DFT results

Task: estimate the EAM (force field) result for MoTa3 (space group P4/mmm, no. 123) (-2.25% equibiaxial strain in (001)).
Answer: lowest optical phonon at the zone centre (negative if imaginary) 83.50 cm⁻¹

Task: estimate the CHGNet 0.3.0 (machine-learned potential) result for ordered Hf0.5Ti0.5VO4 (space group C222, no. 21).
Answer: lowest optical phonon at the zone centre (negative if imaginary) -406.8 cm⁻¹